{"compound": "indium gallium aluminum arsenide InGa2AlAs4", "space_group": "Pmm2", "system": "+0.8% equibiaxial strain in (001)", "method": "DFT-PBEsol", "energy relative to the unstrained cell [meV/atom]": 0.943, "mean in-plane stress, positive in tension [GPa]": 0.780}
{"compound": "antimonselite (Sb2Se3)", "system": "-3% biaxial (010) strain at constant perpendicular cell length", "method": "HSE06+D3", "calculated smallest direct gap [eV]": 1.354, "mean in-plane stress, positive in tension [GPa]": -1.736, "measured": "unstrained Sb2Se3 (Pnma): smallest direct gap 1.22 eV"}
{"compound": "strontium aluminum tin oxide SrAl2SnO6", "space_group": "R-3", "method": "DFT-PBEsol", "elastic Debye temperature [K]": 520.0}
{"compound": "intermetallic AgSn2", "space_group": "I4/mcm", "method": "DFT-HSE06", "formation energy [eV/atom]": 0.09}
{"compound": "Cd4AsPAt2", "space_group": "I-4", "method": "DFT-r2SCAN", "mean electron effective mass [m_e]": 0.08}
{"compound": "Na5H4Cl", "space_group": "Immm", "method": "DFT-r2SCAN", "formation energy [eV/atom]": -0.61}
{"compound": "Y3PdNiCuAl3", "space_group": "P-6", "method": "DFT-PBEsol", "bulk modulus [GPa]": 97}
{"compound": "weberite-type La3TaO7", "space_group": "Cmcm", "system": "-1% uniaxial strain along [010]", "method": "PET-MAD-S 1.6+D3(BJ) (machine-learned potential)", "energy relative to the unstrained cell [meV/atom]": 0.597, "uniaxial stress, positive in tension [GPa]": -1.294}
{"compound": "Ta4GaC2P", "space_group": "P-6m2", "method": "MACE-MPA-0 (machine-learned potential)", "volume [Å³/atom]": 13.8}
{"compound": "La4AlGa3", "space_group": "Cm", "system": "-2% biaxial strain in the (001) plane", "method": "DFT-PBEsol", "lowest optical phonon at the zone centre (negative if imaginary) [cm⁻¹]": 63.34}
{"compound": "Li2GeSiS4", "space_group": "Fmm2", "method": "DFT-r2SCAN", "hole mass (harmonic mean over directions) [m_e]": 0.383}
{"compound": "intermetallic PtRhAl2", "space_group": "Fm-3m", "method": "TM", "formation energy [eV/atom]": -0.96}
{"compound": "tantalum titanium antimonide TaTiSb", "space_group": "P4/nmm", "system": "cell parameters taken from HfTiSb", "method": "DFT-PBEsol", "resistivity times mean free path, ρλ (along c) [10⁻¹⁶ Ω m²]": 28.38}
{"compound": "AgPd5Al4", "space_group": "P4/mmm", "method": "PET-OMat-S (machine-learned potential)", "formation energy [eV/atom]": -0.77}
{"compound": "tin lead silicide Sn2PbSi", "space_group": "P-6m2", "system": "uniaxially strained by -3% along [0001]", "method": "DFT-HSE06", "energy relative to the unstrained cell [meV/atom]": 8.725, "uniaxial stress, positive in tension [GPa]": -2.880}
{"compound": "MgSe", "space_group": "R3m", "system": "+3% uniaxial strain along [1-100]", "method": "DFT-PBEsol", "energy relative to the unstrained cell [meV/atom]": 3.080, "uniaxial stress, positive in tension [GPa]": 1.299}